Pd [Fm-3m], O–vacancy complex, vacancies in thermal equilibrium, O2 partial pressure of 1 bar, neglecting compound formation
functional: PBEsol on rescaled r2SCAN geometries
remark: not checked against measurements; run without spin, though r2SCAN would give the crystal moments
log₁₀ solubility of O (O/host atomic ratio) at 100 °C: -20.1
log₁₀ solubility of O (O/host atomic ratio) at 400 °C: -12.8
log₁₀ solubility of O (O/host atomic ratio) at 800 °C: -9.3

unpassivated Rh(111) surface, reaction Ni(CO)4 → Ni(CO)3* + CO* (dissociative adsorption), surface cell area 0.99 nm²
functional: RPBE//r2SCAN+rVV10
remark: not checked against measurements; its electronic state is in doubt; r2SCAN+rVV10's magnetism here may be an artefact
adsorption energy before reaction, E(adsorbed) − E(separated): -1.88 eV
reaction energy relative to the separated reactants: -2.17 eV

clean (0001) facet of Ru, HfCl4 adsorbed on a full inhibitor layer of 3-hexyne (bound by hexyne → C6H9* + ½ H2; 3.2 per nm²), 1.57 nm² surface unit cell
functional: optB88-vdW//r2SCAN+rVV10
remark: not checked against measurements
molecular adsorption energy (negative if bound): -0.58 eV

α-Al2O3 [R-3c], oxygen vacancy adjacent to the hydrogen interstitial, C2 geometry, q = +1
functional: RPBE at r2SCAN's lattice
remark: the H fills the vacancy
mean separation of the defect's hydrogen atom from 2 neighbouring aluminum atoms: 1.894 Å

a-InGaZnO4 model prepared by cooling at 270 K/ps, In atom (bonded to 4 O and 1 H; to 4 O without the defect; 1.97 Å from the defect) at interstitial H (charge -1; as H on metal; nearest metals Ga at 1.7 Å, In at 2.0 Å, In at 2.7 Å, Ga at 3.1 Å and Ga at 3.1 Å)
functional: LAK on r2SCAN geometries
remark: such values missed their lab check, which had only other elements; a learned potential made the glass; usually not the lowest form at this charge
indium-115 quadrupolar coupling C_Q: -85 MHz

Y3Ru [Pnma], r²SCAN geometry, c < a < b setting
functional: LAK + Boltzmann transport with a constant relaxation time
remark: the same calculation in r2SCAN missed its lab check on Hall coefficients for a constant mean free path
normal Hall coefficient at 295 K (low field along a, negative for n-type conduction): -4.22 ×10⁻¹⁰ m³/C
295 K ordinary Hall coeff. (low field, B along b, − for electrons, + for holes): -7.61 ×10⁻¹⁰ m³/C
ordinary Hall resistivity per unit field ρ_H/B at 295 K for weak B along c (negative for electron-like conduction): 3.88 ×10⁻¹⁰ m³/C
direction-averaged initial slope dρ_H/dB of the ordinary Hall resistivity at 295 K (negative if electron-like): -2.65 ×10⁻¹⁰ m³/C

amorphous oxide with a metal composition of In:Ga:Zn = 5:1:6, In atom (bonded to 6 O; 3.47 Å from the defect) at an O vacancy (charge +2; the missing O was bonded to 2 In and 1 Zn; nearest metals Zn at 2.1 Å, In at 2.4 Å, In at 2.4 Å, Zn at 3.0 Å and In at 3.3 Å)
functional: r2SCAN
remark: such values missed their lab check, which had only other elements; a learned potential made the glass; includes a lasting rearrangement of the glass
indium-115 quadrupolar coupling C_Q: -299 MHz
electric field gradient asymmetry parameter: 0.87

Si2N2O [Cmc21], silicon-site phosphorus, charge +1, C1 symmetry, atom: the defect's P, with 1 O and 3 N as neighbours
functional: RPBE at r2SCAN's lattice
highest single-atom vibrational wavenumber with all other atoms frozen: 664 cm^-1

gas-phase abstraction Ru(C2H5)Cp(CO)2 + H → Ru(C2H4)Cp(CO)2 + H2
functional: r2SCAN-D4//ωB97X-D3(BJ)
remark: the same calculation in ωB97M-V missed its lab check on activation energies
activation enthalpy at 298 K relative to the separated reactants on the doublet surface: -10.5 kJ mol⁻¹

S at the Σ13 (431)[-111] symmetric tilt grain boundary in fcc Cu, preferred segregation site, areal solute density 1/0.98 nm⁻²
functional: r2SCAN
distance from the S solute to the nearest Cu atom: 2.24 Å
q_Bader of the S solute: -0.79 e
Voronoi atomic volume of segregated S: 11.6 Å^3

polar o-HfO2 with 6.25% of the cations replaced by Sc and 1.56% of the O sites left vacant as compensation, uniform cation-plane-crossing switching path through Pbcm (oxygen crosses), (001) film, ε_biax = -3%, one quasirandom Hf30Sc2O63 cell
functional: LDA
remark: not checked against measurements
ferroelectric switching energy barrier: 121.6 meV per formula unit
energy of the switched state relative to the initial state, with the dopant sites unchanged: 1.6 meV per formula unit
½ΔP on switching, c-axis component: 67.1 μC cm⁻²

the gas-phase dissociative electron attachment e⁻ + GeH3I → GeH3 + I⁻
functional: PBE0-D3(BJ)//ωB97X-D3(BJ)
remark: not checked against measurements
thermodynamic threshold energy at 0 K: -0.11 eV

hexagonal GeO2, oxygen vacancy adjacent to an oxygen vacancy, charge -1, spin 1/2, about C2 symmetry, nucleus: O with 2 Ge at 1.73 to 1.75 Å, 3.57 Å from the atom with the most spin, mean of 2 alike
functional: r2SCAN on HSE06 geometries
remark: in a test radical the isotropic part was over 25% off the all-electron value
¹⁷O A_iso: -7.65 MHz
axial component of the ¹⁷O hyperfine tensor, (A∥ − A_iso)/2: -0.29 MHz

gas-phase reaction Hf(CH3O)3Cp + cyclo[CH2SiH2CH2SiH2] → Hf(CH2SiH2CH2SiH2OCH3)(CH3O)2Cp, second reactant: a molecular model of a carbosilane ring of two Si; surface modeled: a low-k organosilicate
functional: PBE0-D3(BJ)//ωB97X-D3(BJ)
remark: not checked against measurements
enthalpy of the singlet transition state relative to the separated reactants at 298 K: 41.6 kJ mol⁻¹

reactant complex (RC) for SiCl3(CH2CH2CH3) + Si(NH2)(OSiH3)3 → Si(OSiH3)3(NHSiCl2(CH2CH2CH3)) + HCl (gas phase), singlet; second reactant: a molecular model of an amino group on oxide; surface modeled: silicon oxynitride
functional: PW6B95-D3(BJ)//ωB97X-D3(BJ)
remark: not checked against measurements
relative enthalpy ΔH at 298 K (isolated reactants taken as zero): -27.9 kJ mol⁻¹

electron-induced heterolytic cleavage GaClI2 → GaClI⁺ + I⁻ in the gas phase
functional: r2SCAN-D4//ωB97X-D3(BJ)
remark: not checked against measurements
thermodynamic threshold energy at 0 K: 7.64 eV

(010) surface of YF3, reaction Y* + 3 F* + 2 SiH4(g) → Y vacancy + YH2F(g) + 2 SiH3F(g) at a top Y atom (originally bonded to 8 F), surface unit cell of 1.66 nm²
functional: ωB97M-V//r2SCAN+rVV10
remark: r2SCAN+rVV10 missed its lab check on which materials etch
overall energy of reaction per atom etched: 9.11 eV

a-Si3N4 with 4.3 NH2/nm² and 4.3 NH/nm², reaction [C5H7O2]* + Ru(EtCp)(dmpd) → dmpd* + [C5H7O2]Ru(EtCp) (Ru(EtCp)(dmpd) = (2,4-dimethylpentadienyl)(ethylcyclopentadienyl)ruthenium) at a full inhibitor layer of acetylacetone (enol) (bound by Hacac + NH2* → C5H7O2* + NH3; 3.4 per nm²), 1.16 nm² surface unit cell
functional: rev-vdW-DF2//r2SCAN+rVV10
remark: not checked against measurements; a structure isn't fully relaxed; from a constrained structure, not a true saddle; its edge-sharing tetrahedra may be unusually reactive; one patch of a glass that a learned potential made; the slab has a lower form
ΔE‡ relative to the separated reactants: 7.49 eV
energy barrier with respect to the adsorbed state: 8.14 eV

CoAl [Pm-3m], C trapped at a vacancy of Co, C next to 1 Co and 4 Al, including the vacancy's formation, C taken from diamond, removed Co referred to the pure element
functional: r2SCAN
remark: not checked against measurements; run without spin, though r2SCAN would give the crystal moments
solution energy without ZPE correction: 4.40 eV

substitutional nitrogen impurity (N_O) in amorphous In-Ga-Zn-O of composition In:Ga:Zn = 1:1:2, O site whose first coordination shell was Zn, Zn, In and Ga at 1.94, 2.00, 2.12 and 2.14 Å, respectively
functional: HSE06 (relaxed in HSE06)
remark: a learned potential made the glass; not checked against measurements, and a related check on crystals missed; one site in one model
charge-state transition level (1+/0) under the CBM: 1.37 eV
charge-state transition level (0/1−) under the CBM: 1.34 eV
charge-state transition level (1+/1−) referenced to the VBM: 1.24 eV
charge-state transition level (1+/0) referenced to the VBM: 1.23 eV
charge-state transition level (0/1−) referenced to the VBM: 1.26 eV

p-OSG (SiCOH) with 2 CH3 per 3 Si (cell composition Si27C18O45H54), reaction Si-O + HCl → Si-Cl + H-O of one molecule with one Si-O bond, at one 1.64 Å bond picked for a low transition state, with the attacked Si bonded to 3 O and 1 C, and the leaving O to 2 Si at an angle of 133° to the bond, before the molecule comes
functional: r2SCAN+rVV10
remark: the glass is a bond-switching model
Bader charge on the attacked Si atom: 3.16 e
AIM charge on the departing oxygen atom: -1.64 e

SiC [P63mc], one Sc atom replacing Si at a (6,2) stacking fault (double Shockley type) on the (0001) plane, 4H, Zhdanov sequence running toward the Si face, q = -1, with respect to the same defect at the bulk cubic site on the polar fault's low-energy side
functional: r2SCAN (VASP)
remark: not checked against measurements; uncertain by about 0.01 eV from the potential step across the fault
E_site (cubic stacking, 0.9 Å from the fault midplane toward the anion face): 0.421 eV
E_site at d = 1.6 Å from the fault center (cation-face side, cubic layer): 0.354 eV
E_site (cubic stacking, 3.5 Å from the fault midplane toward the anion face): 0.490 eV
E_site at d = 4.1 Å from the fault center (cation-face side, cubic layer): 0.268 eV
E_site (hexagonal stacking, 13.5 Å from the fault midplane toward the anion face): 0.515 eV

lanthanum-doped wurtzite GaN (8.33% of cation sites), σ = 0, single SQS configuration, Ga44La4N48
functional: HSE06
remark: not checked against measurements
ε_⊥^S (static, E ⊥ c): 10.67
static k value along c at fixed strain: 12.05

amorphous In-Ga-Zn oxide (In:Ga:Zn = 2:1:1), O atom (bonded to 1 In, 1 Ga and 1 Zn at 1.79 to 2.08 Å), defect-free, quenched sample 5
functional: r2SCAN
remark: such values missed their lab check; a learned potential made the glass
¹⁷O quadrupolar coupling constant C_Q: 4.55 MHz
electric field gradient asymmetry parameter: 0.48